Relaxed structures from a DFT study of the reaction As4(g) → As4* (adsorption of a growth species) on clean GaP(110)

They can include metastable forms, forms that only their symmetry keeps from distorting, and reference structures, such as a clean host or a free molecule. Many lattices were held, and may come from another functional. Learned potentials proposed many of the starting structures, and made any amorphous part.

A slab (4 As, 30 Ga, 12 H and 30 P atoms), relaxed in r2SCAN+rVV10 with the first 24 atoms held:
76
Lattice="11.5332 0 0 0 10.8736 0 0 0 25" pbc="T T F"
H 1.922 3.625 6
H 5.767 3.625 6
H 9.611 3.625 6
H 1.922 9.062 6
H 5.767 9.062 6
H 9.611 9.062 6
H 0 0.534 6.114
H 3.844 0.534 6.114
H 7.689 0.534 6.114
H 0 5.97 6.114
H 3.844 5.97 6.114
H 7.689 5.97 6.114
P 0 1.359 7.282
P 3.844 1.359 7.282
P 7.689 1.359 7.282
Ga 1.922 2.718 7.282
Ga 5.767 2.718 7.282
Ga 9.611 2.718 7.282
P 0 6.796 7.282
P 3.844 6.796 7.282
P 7.689 6.796 7.282
Ga 1.922 8.155 7.282
Ga 5.767 8.155 7.282
Ga 9.611 8.155 7.282
P 1.923 4.014 9.218
P 5.767 4.014 9.218
P 9.611 4.011 9.22
Ga 3.845 5.373 9.178
Ga 7.69 5.371 9.177
Ga 11.532 5.37 9.176
P 1.923 9.45 9.216
P 5.766 9.45 9.217
P 9.61 9.451 9.215
Ga 0 10.811 9.179
Ga 3.844 10.811 9.179
Ga 7.688 10.811 9.178
P 3.844 1.286 11.121
P 7.688 1.284 11.119
P 11.532 1.285 11.119
Ga 1.92 2.65 11.118
Ga 5.768 2.651 11.119
Ga 9.61 2.651 11.128
P 0 6.71 11.121
P 3.844 6.705 11.128
P 7.688 6.71 11.122
Ga 1.924 8.077 11.109
Ga 5.764 8.077 11.109
Ga 9.611 8.078 11.106
P 1.921 9.471 13.019
P 5.765 9.471 13.02
P 9.609 9.475 13.014
P 1.916 4.016 13.059
P 5.77 4.017 13.06
P 9.609 4.013 13.057
Ga 3.843 5.373 13.116
Ga 7.695 5.382 13.107
Ga 11.523 5.38 13.103
Ga 3.843 10.827 13.097
Ga 7.689 10.834 13.098
Ga 11.529 10.833 13.096
Ga 1.934 7.733 14.537
Ga 5.75 7.734 14.539
Ga 9.609 7.742 14.532
Ga 1.912 2.252 14.573
Ga 5.77 2.253 14.574
Ga 9.609 2.394 14.741
P 0.001 6.615 15.134
P 7.684 6.617 15.138
P 3.842 1.122 15.163
P 7.691 1.11 15.155
P 11.526 1.107 15.153
P 3.842 6.587 15.161
As 8.374 3.842 17.13
As 10.853 3.831 17.132
As 9.619 5.204 18.688
As 9.608 2.75 18.92

A slab (4 As, 30 Ga, 12 H and 30 P atoms), relaxed in r2SCAN+rVV10 with the first 24 atoms held:
76
Lattice="11.5332 0 0 0 10.8736 0 0 0 25" pbc="T T F"
H 1.922 3.625 6
H 5.767 3.625 6
H 9.611 3.625 6
H 1.922 9.062 6
H 5.767 9.062 6
H 9.611 9.062 6
H 0 0.534 6.114
H 3.844 0.534 6.114
H 7.689 0.534 6.114
H 0 5.97 6.114
H 3.844 5.97 6.114
H 7.689 5.97 6.114
P 0 1.359 7.282
P 3.844 1.359 7.282
P 7.689 1.359 7.282
Ga 1.922 2.718 7.282
Ga 5.767 2.718 7.282
Ga 9.611 2.718 7.282
P 0 6.796 7.282
P 3.844 6.796 7.282
P 7.689 6.796 7.282
Ga 1.922 8.155 7.282
Ga 5.767 8.155 7.282
Ga 9.611 8.155 7.282
P 1.923 4.015 9.215
P 5.766 4.01 9.222
P 9.61 4.014 9.218
Ga 0 5.37 9.176
Ga 3.847 5.372 9.178
Ga 7.686 5.371 9.177
P 1.922 9.448 9.218
P 9.611 9.449 9.215
P 5.766 9.45 9.215
Ga 0 10.81 9.18
Ga 3.844 10.811 9.179
Ga 7.689 10.811 9.177
P 0.003 1.285 11.122
P 3.843 1.285 11.117
P 7.69 1.282 11.117
Ga 5.767 2.647 11.127
Ga 9.61 2.649 11.119
Ga 1.924 2.652 11.114
P 0 6.702 11.126
P 3.845 6.706 11.128
P 7.687 6.711 11.122
Ga 1.921 8.075 11.112
Ga 5.764 8.08 11.108
Ga 9.614 8.074 11.105
P 1.926 9.461 13.029
P 5.76 9.485 13.013
P 9.617 9.475 13.007
P 1.926 4.017 13.054
P 5.767 3.988 13.067
P 9.603 4.016 13.061
Ga -0.001 5.371 13.112
Ga 3.86 5.369 13.111
Ga 7.672 5.374 13.099
Ga 0.007 10.826 13.099
Ga 3.837 10.845 13.102
Ga 7.691 10.832 13.094
Ga 9.655 7.747 14.528
Ga 5.751 7.752 14.528
Ga 1.92 2.261 14.573
Ga 9.603 2.255 14.579
Ga 1.927 7.721 14.552
Ga 5.769 2.363 14.778
P 7.698 1.094 15.149
P 7.7 6.652 15.112
P 3.83 1.118 15.16
P 11.531 1.124 15.164
P 0.008 6.581 15.16
P 3.855 6.592 15.157
As 6.355 4.287 16.693
As 5.765 2.23 18.045
As 7.831 3.425 18.403
As 5.674 4.437 19.014

A slab (4 As, 30 Ga, 12 H and 30 P atoms), relaxed in r2SCAN+rVV10 with the first 24 atoms held:
76
Lattice="11.5332 0 0 0 10.8736 0 0 0 25" pbc="T T F"
H 1.922 3.625 6
H 5.767 3.625 6
H 9.611 3.625 6
H 1.922 9.062 6
H 5.767 9.062 6
H 9.611 9.062 6
H 0 0.534 6.114
H 3.844 0.534 6.114
H 7.689 0.534 6.114
H 0 5.97 6.114
H 3.844 5.97 6.114
H 7.689 5.97 6.114
P 0 1.359 7.282
P 3.844 1.359 7.282
P 7.689 1.359 7.282
Ga 1.922 2.718 7.282
Ga 5.767 2.718 7.282
Ga 9.611 2.718 7.282
P 0 6.796 7.282
P 3.844 6.796 7.282
P 7.689 6.796 7.282
Ga 1.922 8.155 7.282
Ga 5.767 8.155 7.282
Ga 9.611 8.155 7.282
P 1.922 4.014 9.218
P 5.767 4.013 9.22
P 9.609 4.014 9.215
Ga 3.845 5.372 9.177
Ga 7.688 5.372 9.179
Ga 11.532 5.371 9.177
P 1.921 9.45 9.214
P 5.768 9.45 9.214
P 9.61 9.448 9.22
Ga 3.845 10.809 9.174
Ga 7.689 10.812 9.181
Ga 11.532 10.81 9.181
P 3.845 1.283 11.108
P 7.689 1.285 11.124
P 11.529 1.286 11.124
Ga 1.922 2.648 11.118
Ga 5.765 2.651 11.124
Ga 9.608 2.652 11.115
P 3.844 6.713 11.121
P 7.691 6.704 11.13
P 11.53 6.702 11.127
Ga 1.915 8.073 11.102
Ga 5.772 8.075 11.103
Ga 9.611 8.079 11.119
P 1.907 9.476 13.001
P 5.778 9.474 13.005
P 9.609 9.465 13.043
P 1.93 4.012 13.055
P 5.755 4.009 13.062
P 9.607 4.017 13.053
Ga 0.003 5.37 13.114
Ga 3.845 5.387 13.107
Ga 7.679 5.372 13.119
Ga 3.842 10.809 13.066
Ga 7.692 10.84 13.111
Ga 11.526 10.841 13.112
Ga 5.782 7.747 14.528
Ga 1.898 7.75 14.524
Ga 1.942 2.284 14.616
Ga 9.605 2.268 14.58
Ga 9.608 7.714 14.562
Ga 5.737 2.303 14.651
P 3.838 1.055 15.122
P 3.837 6.652 15.12
P 0 1.14 15.177
P 7.682 1.134 15.174
P 0.005 6.584 15.159
P 7.677 6.588 15.166
As 2.997 3.997 16.999
As 5.406 3.785 17.139
As 3.995 2.533 18.669
As 4.177 4.983 18.854
